Computed values

Compound & System & Functional & Remark & Log10 of the uptake rate on Ru(0001) over that on Al2O3 (150 °C) & Log10 of the uptake rate on Ru(0001) over that on Al2O3 (250 °C) \\
\hline
bare Ru(0001) versus amorphous Al2O3 with 7.2 OH per nm² & initial uptake of tetrakis(dimethylamido)titanium with no inhibitor, precursor at 10 Pa & transition-state theory on r2SCAN+rVV10 (no better than guessing on published processes) & this method missed its lab check on sticking probabilities; first steps on ideal surfaces, not a film's selectivity; one patch of a glass that a learned potential made; the slab has a lower form; this approach missed its lab check on selectivity; uptake on Ru(0001) may be too high & 0.0 & 0.1 \\